- α-cristobalite SiO2 (101) with silanol number αOH = 4.9 nm⁻² (single silanols), O atom (in C9H24HfN3O3; bonded to H and O) of the adsorbed product of the step O-Hf(NEtMe)3* + O3 → O-Hf(NEtMe)2(NMeCHMe-OOOH)* (earlier: Hf(NEtMe)4 binds at O-H and loses NEtMe as HNEtMe), surface concentration Γ = 0.61 nm⁻²: r2SCAN on r2SCAN+rVV10 geometries (remark: the product may have lower forms; less sure, as electrons probably drifted into a level that the hole pulls down) QTAIM charge of O in the presence of the core hole, including the hole's charge -0.45 e, increase in the adsorbate's Bader electron population with the core hole (an overestimate of the charge transfer) 0.09